{"compound": "InAs (F-43m) with B on 3.12% of the In sites (5.6×10²⁰ cm⁻³)", "system": "periodic array of neutral dopants, at the undoped r2SCAN+rVV10 lattice, no spin-orbit coupling", "method": "HSE06 on r2SCAN geometries", "remark": "not checked against measurements", "doping-induced valence band edge shift (aligned at the host cores) [eV]": -0.002, "unfolded weight at the valence band edge E_v [%]": 96, "B character at the top of the valence band [%]": 0.3, "CBM shift upon doping, with host-core alignment [eV]": -0.118, "remaining spectral weight at the bottom of the conduction band [%]": 95, "projection of the CBM state onto B [%]": 2.2}
{"compound": "bulk InAs (F-43m) in which C substitutes for 6.25% of the As (N_C = 1.1×10²¹ cm⁻³)", "system": "periodic impurity array (q = 0), undoped r2SCAN+rVV10 latt. params., w/o SOC", "method": "LAK on r2SCAN geometries", "remark": "not checked against measurements", "doping-induced valence band edge shift (aligned at the host cores) [eV]": 0.066, "unfolded weight at the valence band edge E_v [%]": 97, "C character at the top of the valence band [%]": 4.4, "CBM shift upon doping, with host-core alignment [eV]": -0.123, "remaining spectral weight at the bottom of the conduction band [%]": 96, "projection of the CBM state onto C [%]": 3.9}
{"compound": "c-Ge (Fd-3m) at a substitutional Te doping level of 8.1×10²⁰ cm⁻³ (atomic fraction 1.85%)", "system": "periodic arrangement of neutral dopant atoms, undoped bulk r2SCAN cell dimensions, without spin-orbit coupling, E_CBM evaluated at L", "method": "LAK on r2SCAN geometries", "remark": "not checked against measurements", "doping-induced valence band edge shift (aligned at the host cores) [eV]": -0.108, "unfolded weight at the valence band edge E_v [%]": 97, "Te character at the top of the valence band [%]": 2.7, "CBM shift upon doping, with host-core alignment [eV]": -0.198, "remaining spectral weight at the bottom of the conduction band [%]": 82, "projection of the CBM state onto Te [%]": 8.4}
{"compound": "InGaZnO4 (R3m) with Si on 11.1% of the In sites (1.4×10²¹ cm⁻³)", "system": "crystal with Ga and Zn in separate layers, periodic array of neutral dopants, at the undoped r2SCAN lattice, no spin-orbit coupling", "method": "DFT-r2SCAN", "remark": "not checked against measurements", "doping-induced valence band edge shift (aligned at the host cores) [eV]": 0.020, "unfolded weight at the valence band edge E_v [%]": 96, "Si character at the top of the valence band [%]": 0.0, "CBM shift upon doping, with host-core alignment [eV]": -0.116, "remaining spectral weight at the bottom of the conduction band [%]": 98, "projection of the CBM state onto Si [%]": 1.6}
{"compound": "Zr-substituted SnO2 (P42/mnm, Sn-site dopant fraction x = 6.25%, N_Zr = 1.7×10²¹ cm⁻³)", "system": "neutral dopants arranged periodically, fixed undoped r2SCAN cell, without spin-orbit interaction", "method": "LAK on r2SCAN geometries", "remark": "not checked against measurements", "doping-induced valence band edge shift (aligned at the host cores) [eV]": -0.004, "unfolded weight at the valence band edge E_v [%]": 100, "Zr character at the top of the valence band [%]": 0.0, "CBM shift upon doping, with host-core alignment [eV]": 0.268, "remaining spectral weight at the bottom of the conduction band [%]": 91, "projection of the CBM state onto Zr [%]": 0.8}
{"compound": "c-Ge (Fd-3m) at a substitutional As doping level of 3.4×10²⁰ cm⁻³ (atomic fraction 0.781%)", "system": "periodic arrangement of neutral dopant atoms, undoped bulk r2SCAN cell dimensions, without spin-orbit coupling, E_CBM evaluated at L", "method": "HSE06 on r2SCAN geometries", "remark": "not checked against measurements", "doping-induced valence band edge shift (aligned at the host cores) [eV]": -0.033, "unfolded weight at the valence band edge E_v [%]": 99, "As character at the top of the valence band [%]": 0.6, "CBM shift upon doping, with host-core alignment [eV]": -0.068, "remaining spectral weight at the bottom of the conduction band [%]": 96, "projection of the CBM state onto As [%]": 1.3}
{"compound": "2H-WS2 (space group P63/mmc) doped with 2.3×10²¹ cm⁻³ arsenic occupying 6.25% of the sulfur sites", "system": "bulk layered structure, periodically repeated neutral impurities, r2SCAN+rVV10 lattice of the pure host, spin-orbit coupling not included", "method": "HSE06 on r2SCAN+rVV10 geometries", "remark": "not checked against measurements", "doping-induced valence band edge shift (aligned at the host cores) [eV]": 0.306, "unfolded weight at the valence band edge E_v [%]": 93, "As character at the top of the valence band [%]": 6.3, "CBM shift upon doping, with host-core alignment [eV]": 0.056, "remaining spectral weight at the bottom of the conduction band [%]": 95, "projection of the CBM state onto As [%]": 0.9}
{"compound": "InGaZnO4 (R3m) with Ge on 25% of the In sites (3.1×10²¹ cm⁻³)", "system": "crystal with Ga and Zn in separate layers, periodic array of neutral dopants, at the undoped r2SCAN lattice, no spin-orbit coupling", "method": "LAK on r2SCAN geometries", "remark": "not checked against measurements", "doping-induced valence band edge shift (aligned at the host cores) [eV]": 0.038, "unfolded weight at the valence band edge E_v [%]": 97, "Ge character at the top of the valence band [%]": 0.0, "CBM shift upon doping, with host-core alignment [eV]": -0.331, "remaining spectral weight at the bottom of the conduction band [%]": 93, "projection of the CBM state onto Ge [%]": 8.3}
{"compound": "InP (F-43m) with Ge on 3.7% of the P sites (7.3×10²⁰ cm⁻³)", "system": "periodic array of neutral dopants, at the undoped r2SCAN+rVV10 lattice, no spin-orbit coupling", "method": "DFT-r2SCAN", "remark": "not checked against measurements", "doping-induced valence band edge shift (aligned at the host cores) [eV]": 0.237, "unfolded weight at the valence band edge E_v [%]": 74, "Ge character at the top of the valence band [%]": 14, "CBM shift upon doping, with host-core alignment [eV]": 0.068, "remaining spectral weight at the bottom of the conduction band [%]": 97, "projection of the CBM state onto Ge [%]": 0.9}
{"compound": "bulk InAs (F-43m) in which Se substitutes for 6.25% of the As (N_Se = 1.1×10²¹ cm⁻³)", "system": "periodic impurity array (q = 0), undoped r2SCAN+rVV10 latt. params., w/o SOC", "method": "LAK on r2SCAN geometries", "remark": "not checked against measurements", "doping-induced valence band edge shift (aligned at the host cores) [eV]": -0.121, "unfolded weight at the valence band edge E_v [%]": 97, "Se character at the top of the valence band [%]": 2.7, "CBM shift upon doping, with host-core alignment [eV]": -0.146, "remaining spectral weight at the bottom of the conduction band [%]": 99, "projection of the CBM state onto Se [%]": 2.5}
{"compound": "c-Ge (Fd-3m) at a substitutional Al doping level of 8.1×10²⁰ cm⁻³ (atomic fraction 1.85%)", "system": "periodic arrangement of neutral dopant atoms, undoped bulk r2SCAN cell dimensions, without spin-orbit coupling, E_CBM evaluated at L", "method": "HSE06 on r2SCAN geometries", "remark": "not checked against measurements", "doping-induced valence band edge shift (aligned at the host cores) [eV]": 0.118, "unfolded weight at the valence band edge E_v [%]": 97, "Al character at the top of the valence band [%]": 1.7, "CBM shift upon doping, with host-core alignment [eV]": 0.075, "remaining spectral weight at the bottom of the conduction band [%]": 97, "projection of the CBM state onto Al [%]": 0.6}
{"compound": "InGaZnO4 (R3m) with Ti on 25% of the In sites (3.1×10²¹ cm⁻³)", "system": "crystal with Ga and Zn in separate layers, periodic array of neutral dopants, at the undoped r2SCAN lattice, no spin-orbit coupling", "method": "TASK on r2SCAN geometries", "remark": "not checked against measurements; dopant states pin the Fermi level, so the carrier count is an estimate", "doping-induced valence band edge shift (aligned at the host cores) [eV]": 0.008, "unfolded weight at the valence band edge E_v [%]": 98, "Ti character at the top of the valence band [%]": 0.1, "spin splitting at the top of the valence band (E_minority − E_majority) [eV]": 0.000, "CBM shift upon doping, with host-core alignment [eV]": 0.230, "remaining spectral weight at the bottom of the conduction band [%]": 73}
{"compound": "SiGe (F-43m) with C replacing 1.56% of the Ge atoms (3.7×10²⁰ cm⁻³)", "system": "ordered alloy, periodically repeated neutral dopants, lattice constants fixed at the undoped r2SCAN values, no SOC", "method": "DFT-r2SCAN", "remark": "not checked against measurements", "doping-induced valence band edge shift (aligned at the host cores) [eV]": -0.008, "unfolded weight at the valence band edge E_v [%]": 98, "C character at the top of the valence band [%]": 0.5, "CBM shift upon doping, with host-core alignment [eV]": -0.028, "remaining spectral weight at the bottom of the conduction band [%]": 92, "projection of the CBM state onto C [%]": 1.3}
{"compound": "Sn-doped 4H-SiC (P6₃mc, 1.56% of Si sites substituted, 7.6×10²⁰ cm⁻³)", "system": "periodic supercell, dopant charge state q = 0, h site next to 4 C, undoped r2SCAN cell parameters, site point group 3m, SOC not included", "method": "LAK on r2SCAN geometries", "remark": "not checked against measurements; another form is close in energy, and other methods may prefer it", "doping-induced valence band edge shift (aligned at the host cores) [eV]": 0.014, "unfolded weight at the valence band edge E_v [%]": 96, "Sn character at the top of the valence band [%]": 1.8, "CBM shift upon doping, with host-core alignment [eV]": 0.002, "remaining spectral weight at the bottom of the conduction band [%]": 97, "projection of the CBM state onto Sn [%]": 1.5}
{"compound": "c-Si (Fd-3m) at a substitutional N doping level of 9.2×10²⁰ cm⁻³ (atomic fraction 1.85%)", "system": "regular array of uncharged dopant atoms, r2SCAN-optimized cell of the undoped host, site point group 3m, spin-orbit effects omitted", "method": "LAK on r2SCAN geometries", "remark": "not checked against measurements; another form is close in energy, and other methods may prefer it", "doping-induced valence band edge shift (aligned at the host cores) [eV]": -0.022, "unfolded weight at the valence band edge E_v [%]": 89, "N character at the top of the valence band [%]": 2.0, "spin splitting at the top of the valence band (E_minority − E_majority) [eV]": -0.001, "CBM shift upon doping, with host-core alignment [eV]": -0.008, "remaining spectral weight at the bottom of the conduction band [%]": 64}
{"compound": "heavily antimony-doped ZnO (P63mc, 6.25% of the zinc replaced, 2.6×10²¹ dopant atoms/cm³)", "system": "periodic array of neutral dopants, at the undoped r2SCAN lattice, site symmetry 1, no spin-orbit coupling", "method": "LAK on r2SCAN geometries", "remark": "not checked against measurements; another form is close in energy, and other methods may prefer it", "doping-induced valence band edge shift (aligned at the host cores) [eV]": -0.004, "unfolded weight at the valence band edge E_v [%]": 71, "Sb character at the top of the valence band [%]": 0.8, "CBM shift upon doping, with host-core alignment [eV]": 0.675, "remaining spectral weight at the bottom of the conduction band [%]": 67, "projection of the CBM state onto Sb [%]": 12}
{"compound": "monoclinic β-Ga2O3 (C2/m) with 2.5% of the Ga atoms replaced by Al (9.5×10²⁰ cm⁻³)", "system": "dopants: neutral and periodic, site neighbors: 6 O, lattice: undoped r2SCAN, site symmetry: m, SOC: off", "method": "HSE06 on r2SCAN geometries", "remark": "not checked against measurements; another form is close in energy, and other methods may prefer it", "doping-induced valence band edge shift (aligned at the host cores) [eV]": 0.012, "unfolded weight at the valence band edge E_v [%]": 99, "Al character at the top of the valence band [%]": 0.0, "CBM shift upon doping, with host-core alignment [eV]": 0.026, "remaining spectral weight at the bottom of the conduction band [%]": 100, "projection of the CBM state onto Al [%]": 0.6}
{"compound": "c-Ge (Fd-3m) at a substitutional N doping level of 8.1×10²⁰ cm⁻³ (atomic fraction 1.85%)", "system": "periodic arrangement of neutral dopant atoms, undoped bulk r2SCAN cell dimensions, without spin-orbit coupling, E_CBM evaluated at L", "method": "DFT-r2SCAN", "remark": "not checked against measurements; its carriers are neither clearly free nor bound", "doping-induced valence band edge shift (aligned at the host cores) [eV]": -0.069, "unfolded weight at the valence band edge E_v [%]": 92, "N character at the top of the valence band [%]": 1.8}
{"compound": "InAs (F-43m) with Ge replacing 1.56% of the In atoms (2.8×10²⁰ cm⁻³)", "system": "periodic impurity array (q = 0), undoped r2SCAN+rVV10 latt. params., w/o SOC", "method": "TASK on r2SCAN geometries", "remark": "not checked against measurements", "doping-induced valence band edge shift (aligned at the host cores) [eV]": -0.019, "unfolded weight at the valence band edge E_v [%]": 99, "Ge character at the top of the valence band [%]": 0.1, "CBM shift upon doping, with host-core alignment [eV]": -0.125, "remaining spectral weight at the bottom of the conduction band [%]": 90, "projection of the CBM state onto Ge [%]": 4.0}
{"compound": "SiGe (F-43m) with C replacing 3.7% of the Si atoms (8.7×10²⁰ cm⁻³)", "system": "ordered alloy, periodically repeated neutral dopants, lattice constants fixed at the undoped r2SCAN values, no SOC", "method": "DFT-r2SCAN", "remark": "not checked against measurements", "doping-induced valence band edge shift (aligned at the host cores) [eV]": -0.005, "unfolded weight at the valence band edge E_v [%]": 97, "C character at the top of the valence band [%]": 1.4, "CBM shift upon doping, with host-core alignment [eV]": -0.026, "remaining spectral weight at the bottom of the conduction band [%]": 57, "projection of the CBM state onto C [%]": 10}
{"compound": "monoclinic β-Ga2O3 (C2/m) with 2.5% of the Ga atoms replaced by In (9.5×10²⁰ cm⁻³)", "system": "neutral impurity under periodic boundary conditions, site surrounded by 6 O, cell held at the undoped r2SCAN lattice, without spin-orbit coupling", "method": "HSE06 on r2SCAN geometries", "remark": "not checked against measurements", "doping-induced valence band edge shift (aligned at the host cores) [eV]": -0.007, "unfolded weight at the valence band edge E_v [%]": 99, "In character at the top of the valence band [%]": 0.3, "CBM shift upon doping, with host-core alignment [eV]": 0.008, "remaining spectral weight at the bottom of the conduction band [%]": 100, "projection of the CBM state onto In [%]": 2.1}
{"compound": "monoclinic β-Ga2O3 (C2/m) with 1.11% of the O atoms replaced by H (6.3×10²⁰ cm⁻³)", "system": "dopants: neutral and periodic, site neighbors: 3 Ga (1 tetrahedral), lattice: undoped r2SCAN, site symmetry: m, SOC: off", "method": "LAK on r2SCAN geometries", "remark": "not checked against measurements; another form is close in energy, and other methods may prefer it", "doping-induced valence band edge shift (aligned at the host cores) [eV]": -0.018, "unfolded weight at the valence band edge E_v [%]": 95, "H character at the top of the valence band [%]": 0.0, "CBM shift upon doping, with host-core alignment [eV]": 0.061, "remaining spectral weight at the bottom of the conduction band [%]": 97, "projection of the CBM state onto H [%]": 0.7}
{"compound": "β-Ga2O3 (C2/m) with Sb on 8.33% of the Ga sites (3.2×10²¹ cm⁻³)", "system": "periodic array of neutral dopants, site beside 6 O, at the undoped r2SCAN lattice, site symmetry m, no spin-orbit coupling", "method": "HSE06 on r2SCAN geometries", "remark": "not checked against measurements", "doping-induced valence band edge shift (aligned at the host cores) [eV]": -0.040, "unfolded weight at the valence band edge E_v [%]": 85, "Sb character at the top of the valence band [%]": 0.5}
{"compound": "c-Ge (Fd-3m) at a substitutional Bi doping level of 3.4×10²⁰ cm⁻³ (atomic fraction 0.781%)", "system": "periodic arrangement of neutral dopant atoms, undoped bulk r2SCAN cell dimensions, without spin-orbit coupling, E_CBM evaluated at L", "method": "HSE06 on r2SCAN geometries", "remark": "not checked against measurements", "doping-induced valence band edge shift (aligned at the host cores) [eV]": -0.024, "unfolded weight at the valence band edge E_v [%]": 100, "Bi character at the top of the valence band [%]": 1.0, "CBM shift upon doping, with host-core alignment [eV]": -0.061, "remaining spectral weight at the bottom of the conduction band [%]": 96, "projection of the CBM state onto Bi [%]": 1.9}
{"compound": "InGaZnO4 (R3m) with Tl on 6.25% of the In sites (7.7×10²⁰ cm⁻³)", "system": "crystal with Ga and Zn in separate layers, periodic array of neutral dopants, at the undoped r2SCAN lattice, no spin-orbit coupling", "method": "LAK on r2SCAN geometries", "remark": "not checked against measurements", "doping-induced valence band edge shift (aligned at the host cores) [eV]": 0.003, "unfolded weight at the valence band edge E_v [%]": 100, "Tl character at the top of the valence band [%]": 0.1, "CBM shift upon doping, with host-core alignment [eV]": -0.080, "remaining spectral weight at the bottom of the conduction band [%]": 98, "projection of the CBM state onto Tl [%]": 5.4}
{"compound": "SnO2 (P42/mnm) with F on 1.56% of the O sites (8.6×10²⁰ cm⁻³)", "system": "periodic array of neutral dopants, at the undoped r2SCAN lattice, no spin-orbit coupling", "method": "LAK on r2SCAN geometries", "remark": "not checked against measurements", "doping-induced valence band edge shift (aligned at the host cores) [eV]": -0.030, "unfolded weight at the valence band edge E_v [%]": 97, "F character at the top of the valence band [%]": 0.1, "CBM shift upon doping, with host-core alignment [eV]": -0.086, "remaining spectral weight at the bottom of the conduction band [%]": 99, "projection of the CBM state onto F [%]": 0.4}
{"compound": "InP (F-43m) with Te replacing 3.7% of the P atoms (7.3×10²⁰ cm⁻³)", "system": "periodic impurity array (q = 0), undoped r2SCAN+rVV10 latt. params., w/o SOC", "method": "DFT-r2SCAN", "remark": "not checked against measurements", "doping-induced valence band edge shift (aligned at the host cores) [eV]": -0.049, "unfolded weight at the valence band edge E_v [%]": 99, "Te character at the top of the valence band [%]": 3.3, "CBM shift upon doping, with host-core alignment [eV]": -0.032, "remaining spectral weight at the bottom of the conduction band [%]": 98, "projection of the CBM state onto Te [%]": 0.8}
{"compound": "SiC (polytype 3C, space group F-43m, dopant As, Si-site dopant occupancy 3.7%, concentration 1.8×10²¹ cm⁻³)", "system": "neutral dopants arranged periodically, fixed undoped r2SCAN cell, without spin-orbit interaction", "method": "HSE06 on r2SCAN geometries", "remark": "not checked against measurements", "doping-induced valence band edge shift (aligned at the host cores) [eV]": -0.061, "unfolded weight at the valence band edge E_v [%]": 99, "As character at the top of the valence band [%]": 0.7, "CBM shift upon doping, with host-core alignment [eV]": -0.129, "remaining spectral weight at the bottom of the conduction band [%]": 100, "projection of the CBM state onto As [%]": 4.3}
{"compound": "W-doped InGaZnO4 (R3m, 25% of Ga sites substituted, 3.1×10²¹ cm⁻³)", "system": "crystalline, Ga and Zn in distinct layers, ordered neutral dopants, lattice constants fixed at pristine r2SCAN values, dopant site symmetry m, SOC neglected", "method": "HSE06 on r2SCAN geometries", "remark": "not checked against measurements; another form is close in energy, and other methods may prefer it; dopant states pin the Fermi level, so the carrier count is an estimate", "doping-induced valence band edge shift (aligned at the host cores) [eV]": -0.071, "unfolded weight at the valence band edge E_v [%]": 92, "W character at the top of the valence band [%]": 1.0, "spin splitting at the top of the valence band (E_minority − E_majority) [eV]": 0.074, "CBM shift upon doping, with host-core alignment [eV]": -0.244, "remaining spectral weight at the bottom of the conduction band [%]": 61}
{"compound": "Si3Ge (P-4m2) doped with gallium to 3.8×10²⁰ cm⁻³ (3.12% of the germanium sites)", "system": "ordered alloy, periodically repeated neutral dopants, lattice constants fixed at the undoped r2SCAN values, no SOC", "method": "TASK on r2SCAN geometries", "remark": "not checked against measurements", "doping-induced valence band edge shift (aligned at the host cores) [eV]": 0.077, "unfolded weight at the valence band edge E_v [%]": 96, "Ga character at the top of the valence band [%]": 3.1, "CBM shift upon doping, with host-core alignment [eV]": 0.037, "remaining spectral weight at the bottom of the conduction band [%]": 99, "projection of the CBM state onto Ga [%]": 0.8}
{"compound": "2H-MoS2 (space group P63/mmc) doped with 2.3×10²¹ cm⁻³ niobium occupying 12.5% of the molybdenum sites", "system": "bulk layered structure, periodically repeated neutral impurities, r2SCAN+rVV10 lattice of the pure host, spin-orbit coupling not included", "method": "TASK on r2SCAN+rVV10 geometries", "remark": "not checked against measurements", "doping-induced valence band edge shift (aligned at the host cores) [eV]": 0.250, "unfolded weight at the valence band edge E_v [%]": 91, "Nb character at the top of the valence band [%]": 9.8, "CBM shift upon doping, with host-core alignment [eV]": 0.088, "remaining spectral weight at the bottom of the conduction band [%]": 88, "projection of the CBM state onto Nb [%]": 1.1}
{"compound": "2H-MoSe2 (P63/mmc) with As on 1.56% of the Se sites (5.0×10²⁰ cm⁻³)", "system": "bulk layered crystal, periodic array of neutral dopants, at the undoped r2SCAN+rVV10 lattice, no spin-orbit coupling", "method": "TASK on r2SCAN+rVV10 geometries", "remark": "not checked against measurements", "doping-induced valence band edge shift (aligned at the host cores) [eV]": 0.063, "unfolded weight at the valence band edge E_v [%]": 96, "As character at the top of the valence band [%]": 2.0, "CBM shift upon doping, with host-core alignment [eV]": 0.018, "remaining spectral weight at the bottom of the conduction band [%]": 98, "projection of the CBM state onto As [%]": 0.2}